Computed values

gaseous SnH2(OH2) (name: aquadihydridotin) was studied in ωB97X-D3(BJ), where its Sn–H distance (center to ligand) equals 1.776 Å, its d(Sn–O) equals 2.466 Å, its H–Sn–H angle equals 91 deg and its angle H-Sn-O equals 81 deg.

Within ωB97X-D3(BJ), gaseous SnH2(NH2)2⁺ (doublet, cation of: diamidodihydridotin) is found to have a Sn–H distance (center to ligand) of 1.672 Å, a Sn–N distance (center to ligand) of 2.048 Å, a H–Sn–H angle of 127 deg, an angle H-Sn-N of 110 deg and a N–Sn–N angle of 80 deg.

Within ωB97X-D3(BJ), the ligand redistribution SnCl4(g) + Si2H6(g) → SnHCl3(g) + SiH3SiH2Cl(g) is found to have a newly formed Sn–H bond distance in product 1 of 1.69 Å, a Sn–H Mayer bond order in the first product (new bond) of 0.91, a Hirshfeld partial charge on the Sn atom of the first product of 0.55 e, an interatomic distance R(Si-Cl) of the newly created bond in the second product of 2.06 Å, a Si-Cl Mayer BO (bond formed, product 2) of 1.11 and a q(Si) (Hirshfeld, reaction site, second product) of 0.25 e.

Within PBE0-D3(BJ), gaseous SnH2 is found to have a d(Sn-H), centre to ligand of 1.774 Å, a central Sn atomic charge from intrinsic atomic orbitals of 0.32 e and a q(Sn) of the central atom from Bader analysis of 0.84 e.

gaseous SnH⁻ (triplet, anion of: tin monohydride) was studied in ωB97X-D3(BJ), where its d(Sn–H) equals 1.801 Å.

Within ωB97X-D3(BJ), gaseous SnHI2 (name: hydridodiiodotin) is found to have a d(Sn–H) of 1.723 Å, a Sn–I distance (center to ligand) of 2.645 Å, an angle H-Sn-I of 107 deg and an I–Sn–I angle of 108 deg.

Within PBE0-D3(BJ), gaseous SnHMe3 is found to have a d(Sn-H), centre to ligand of 1.722 Å, a d(Sn-C), centre to ligand of 2.146 Å, a central Sn atomic charge from intrinsic atomic orbitals of 1.03 e and a q(Sn) of the central atom from Bader analysis of 1.55 e.

gaseous SnH2(NMe2)⁺ (singlet, cation of: (dimethylamido)dihydridotin) was studied in ωB97X-D3(BJ), where its Sn–H distance (center to ligand) equals 1.672 Å, its d(Sn–N) equals 1.919 Å, its H–Sn–H angle equals 129 deg and its angle H-Sn-N equals 116 deg.

gaseous SnHI3⁻ (doublet, anion of: hydridotriiodotin) was studied in ωB97X-D3(BJ), where its d(Sn–H) equals 1.732 Å, its Sn–I distance (center to ligand) equals 2.816 Å, its angle H-Sn-I equals 97 deg, its smallest I–Sn–I bond angle equals 118 deg and its maximum I-Sn-I angle equals 119 deg.

Within ωB97X-D3(BJ), gaseous SnHF2 (name: difluorohydridotin) is found to have a d(Sn–H) of 1.735 Å, a Sn–F distance (center to ligand) of 1.921 Å, a F–Sn–F angle of 102 deg and an angle F-Sn-H of 106 deg.

gaseous SnHF⁺ (doublet, cation of: fluorohydridotin) was studied in ωB97X-D3(BJ), where its d(Sn–H) equals 1.778 Å, its d(Sn–F) equals 1.871 Å and its angle F-Sn-H equals 111 deg.

gaseous SnH2(tBu)⁺ (singlet, cation of: (tert-butyl)dihydridotin) was studied in ωB97X-D3(BJ), where its Sn–H distance (center to ligand) equals 1.696 Å, its Sn–C distance (center to ligand) equals 2.136 Å, its angle C-Sn-H equals 123 deg and its H–Sn–H angle equals 114 deg.